Computed values

ωB97X-D3(BJ) predicts that gaseous CH3Br⁺ (doublet, cation of: bromomethane) has a largest H–C–H bond angle of 116 degrees.